Computed values

DFT (r2SCAN) run on Bi2MnTiO6 (R3), (10-11) surface finished: surface formation energy = 0.8 J/m^2
DFT (r2SCAN) run on CrTiN2 (R-3m) finished: heat of formation = -1.4 eV per atom
r2SCAN+rVV10 run on Sr2MgBi2 (Cmc21) finished: magnetic moment per atom = 0.0 μB/atom
HSE06 with spin-orbit coupling where it matters, over all directions run on YIn11N12 (Cmc21) finished: effective mass of electrons = 0.12 mₑ
DFT (r2SCAN) run on Na3Al3Te2O12 (Ia-3d) finished: magnetic moment per atom = 0.0 μB/atom
DD-r2SCANH with spin-orbit coupling run on Ag4CuI5 (P-1) finished: theoretical energy band gap = 2.9 eV
B3LYP, of the electrons alone, at long wavelengths run on In3AlP4 (P-43m) finished: birefringence = 0.000, refr. index = 2.967
DFT (r2SCAN) run on LuCuMgTe3 (R3m) finished: heat of formation = -1.0 eV per atom
r2SCAN+U run on CsNiO2 (Pbca) finished: mean atomic volume = 18 A^3/atom
Boltzmann equation in r2SCAN run on Zn2Sc2O5 (R3m) finished: proportion of κL due to wave-like phonon tunnelling at 300 K (Boltzmann equation, r2SCAN) = 3.43 %, highest-to-lowest directional ratio of lattice thermal conductivity κl at 300 K obtained by solving the BTE with r2SCAN force constants = 1.45, lowest principal lattice thermal conductivity at 300 K from the phonon Boltzmann equation with r2SCAN force constants = 8.13 W/(m K), mode-averaged phonon linewidth normalized by frequency at 300 K with the r2SCAN meta-GGA = 2.6 %, mean κ_lat at T = 300 K obtained by solving the phonon Boltzmann equation with r2SCAN force constants = 10.57 W/(m K)
Boltzmann equation in r2SCAN+U run on Ca2CuNi2V3O12 (C2/c) (remark: without scattering by spins) finished: ratio of maximum to minimum directional lattice thermal conductivity at 300 K from the Boltzmann transport equation with r2SCAN+U = 1.30, κ_lat along the lowest-conductivity axis (T = 300 K, BTE, r²SCAN+U) = 1.79 W/(m K), average lattice thermal conductivity at 300 K from the Boltzmann transport equation with r2SCAN+U = 1.99 W/(m K)
hybrid DFT (HSE06) run on K5AlO4 (P21/c) finished: theoretical min. direct gap = 3.73 eV